DFT results

Formula; Space group; Method; Remark; Result
tetragonal Na₂MoOBr₅; I4mm; PBEsol; not the ground state; "directionally averaged hole effective mass (harmonic mean) 1.706 mₑ; highest spin moment of any atom 0.444 Bohr magnetons"
CdHg2S3; Cmc21; AM05; -; directionally averaged hole effective mass (harmonic mean) 0.151 mₑ
kesterite Ag₂ZnSiSe₄; -; PBEsol; -; "directionally averaged hole effective mass (harmonic mean) 0.278 mₑ; G_Hill 17.46 GPa; Young's modulus E in the Hill approximation 47.86 GPa; stiffness matrix element C11 81.12 GPa; stiffness matrix element C12 55.16 GPa; stiffness matrix element C13 53.48 GPa"
orthorhombic magnesium mercury sulfide MgHg₂S₃; Cmc2₁; PBEsol; -; "directionally averaged hole effective mass (harmonic mean) 0.300 mₑ; G_Hill 16.12 GPa; Young's modulus E in the Hill approximation 44.30 GPa; VRH Poisson's ratio 0.374; aggregate compressional wave velocity VP 3.676 km/s; transverse elastic wave velocity in the polycrystal 1.649 km/s"
rhombohedral CdBe₃Se₃Te; R3m; r2SCAN; -; directionally averaged hole effective mass (harmonic mean) 0.407 mₑ
monoclinic MgZn₂Hg₃S₅Se; Cm; MVS; -; directionally averaged hole effective mass (harmonic mean) 0.420 mₑ
hexagonal Ca₃BBiO₃; P6₃/mmc; AM05; -; directionally averaged hole effective mass (harmonic mean) 0.464 mₑ
tetragonal K₂CdCl₂Br₂; I4/mmm; SOGGA; doubtful; directionally averaged hole effective mass (harmonic mean) 1.544 mₑ